## monoclinic ZrO2 (P21/c), Hf on Zr's site next to Mg on Zr's site, charge -1, spin 1/2, about C1 symmetry, nucleus: Zr with 7 O at 2.05 to 2.26 Å, 4.73 Å from the atom with the most spin
HSE06 results
remark: this charge is never the stable one; the isotropic part is numerically unsure by about 3 MHz; the isotropic part lacks core polarization
principal ⁹¹Zr hyperfine value (smallest in size): -0.39 MHz
principal ⁹¹Zr hyperfine value (middle in size): -0.43 MHz
principal ⁹¹Zr hyperfine value (largest in size): -2.74 MHz

## ZrHfO4 (No. 7), (Sc_Hf–V_O) defect complex, polar orthorhombic phase, Hf and Zr in alternate (001) planes, charge +2, spin 1/2, on the O site with 2 Hf and 1 Zr at a mean 2.11 Å, about C1 symmetry, nucleus: Zr with 7 O at 2.09 to 2.22 Å, 2.17 Å from the atom with the most spin
HSE06 results
remark: the isotropic part is numerically unsure by about 3 MHz; the isotropic part lacks core polarization
principal ⁹¹Zr hyperfine value (smallest in size): 11.3 MHz
principal ⁹¹Zr hyperfine value (middle in size): 11.7 MHz
principal ⁹¹Zr hyperfine value (largest in size): 13.2 MHz

## hexagonal La2O3 (No. 164), (Zr_La–O_i) defect complex, charge 0, spin 1/2, about Cs symmetry, nucleus: Zr with 5 O at 2.01 to 2.13 Å, part of the defect, 3.33 Å from the atom with the most spin
HSE06 results
remark: this charge is never the stable one; the isotropic part is numerically unsure by about 3 MHz; the isotropic part lacks core polarization
principal ⁹¹Zr hyperfine value (smallest in size): -1.19 MHz
principal ⁹¹Zr hyperfine value (middle in size): 5.49 MHz
principal ⁹¹Zr hyperfine value (largest in size): 5.59 MHz

## AlN, (Zr_Al–V_Al) defect complex, charge -1, spin 1/2, about C1 symmetry, nucleus: Zr with 5 N at 1.93 to 2.52 Å, part of the defect, 4.27 Å from the atom with the most spin
HSE06 results
remark: the isotropic part is numerically unsure by about 3 MHz; the isotropic part lacks core polarization
principal ⁹¹Zr hyperfine value (smallest in size): -0.11 MHz
principal ⁹¹Zr hyperfine value (middle in size): 0.20 MHz
principal ⁹¹Zr hyperfine value (largest in size): 0.44 MHz

## quartz (SiO2) (No. 154), (Zr_Si–Zr_Si) defect complex, charge -1, spin 1/2, about C1 symmetry, nucleus: Zr with 4 O at 1.97 to 1.99 Å, part of the defect and with the most spin
HSE06 results
remark: hardly checked against measurements for such a metal; a lower, rearranged state exists; much of the isotropic part may be the PAW potential's error; the isotropic part is numerically unsure by about 3 MHz; the orbital term is left out, and may be large; the isotropic part lacks core polarization
principal ⁹¹Zr hyperfine value (smallest in size): -165 MHz
principal ⁹¹Zr hyperfine value (middle in size): -177 MHz
principal ⁹¹Zr hyperfine value (largest in size): -210 MHz